Within transition-state theory on RPBE//r²SCAN+rVV10, the reaction PH3(g) + H* → PH2* + H2(g) (exchange with a surface group; the two bonds swap partners) at a surface Si atom on H-covered Si(001)-2×1 (2.36 nm² cell) (remark: not checked against measurements) is found to have a log10 of the rate of crossing the barrier in s⁻¹ (from the gas at 1 Torr, per free site, 400 °C) of -14.3, a log10 of the rate of crossing the barrier in s⁻¹ (from the gas at 1 Torr, per free site, 600 °C) of -10.3, a log10 of the rate of crossing the barrier in s⁻¹ (from the gas at 1 Torr, per free site, 800 °C) of -7.7 and a log10 of the rate of crossing the barrier in s⁻¹ (from the gas at 1 Torr, per free site, 1000 °C) of -5.9.
Within transition-state theory on HSE06-D3(BJ)//r²SCAN+rVV10 with a ωB97M-V cluster correction, the reaction O-SiH(NMe2)2* + NH2 → O-SiH(NMe2)(NMeCH2)* + NH3 (hydrogen abstraction by a radical; following O-H* + SiH(NMe2)3 → O-SiH(NMe2)2* + HNMe2; the grafted Si is bonded to one O of the surface) on α-cristobalite SiO2(101) with 4.9 single silanols per nm² (1.63 nm² cell) (remark: not checked against measurements; depends by tenths of an eV on whether the radical is hydrogen-bonded; depends on whether the radical takes a hydrogen bond) is found to have a log10 of the rate of crossing the barrier in s⁻¹ (from the gas at 1 Torr, per free site, 100 °C) of 0.2, a log10 of the rate of crossing the barrier in s⁻¹ (from the gas at 1 Torr, per free site, 200 °C) of 0.8, a log10 of the rate of crossing the barrier in s⁻¹ (from the gas at 1 Torr, per free site, 300 °C) of 1.2, a log10 of the rate of crossing the barrier in s⁻¹ (from the gas at 1 Torr, per free site, 400 °C) of 1.6, a log10 of the rate constant of crossing the barrier in s⁻¹ (from the adsorbed state, 100 °C) of 7.7 and a log10 of the rate constant of crossing the barrier in s⁻¹ (from the adsorbed state, 200 °C) of 8.7.